DFT results

## aqueous [Sb(H2SiO4)(OH)2(H2O)]⁻, seesaw, singlet, ligand bound by 1 O, protonated at O ×2; ligand, in any protonation state: silicate
B3LYP-D4/C-PCM with 12 explicit outer waters results
average distance from antimony to the oxygen donor atoms of the ligand: 1.999 Å
Sb–O(H) bond length (avg.): 2.026 Å
mean bond length ⟨Sb–Ow⟩: 2.883 Å
no. of H-bonds donated to outer H₂O: 5
H-bond count with outer waters (solute as acceptor): 6